DFT results

HgZn2S2Se (#160) by DFT-HSE06 -> calculated lowest direct bandgap 1.021 eV
Ga5P4Sb (010) (#8), 7.9 Å film by HSE12 -> ionization energy 5.76 eV